Crystal, Case, Method, Remark, "E_seg, energy with the dopants at the segregated site minus that with them at the film center [eV per Sm]"
vacuum-separated HfO2 (-111) slab containing 6 cation layers and constructed from the monoclinic structure (space group P21/c), "Sm-doped in the first subsurface cation layer, 2 Sm on Hf sites and 1 oxygen vacancy per 44 Å², unpassivated", r²SCAN+rVV10, this method missed its lab check; includes a move of the O vacancy to the surface, -0.522